At the HSE06 ΔSCF on r2SCAN+rVV10 geometries level, a surface Hf atom (bonded to 6 O; 0.9 Å below the adsorbate-free surface's top heavy atom) beside intact adsorbed SiF4 on clean monoclinic HfO2(001) slab (0.95 nm⁻² coverage) (remark: its lab check passed, but had no case like this; the surface is metastable, as it has a lower form; its calibration, in a metal, may not carry over; at best metastable, as a reacted form is lower; a bond of the surface opens; less sure for a transition metal in a compound) shows a Hf 4f7/2 core ionization energy (relative to the vacuum level of the surface with no adsorbate, calibrated using one experimental peak) of 22.24 eV.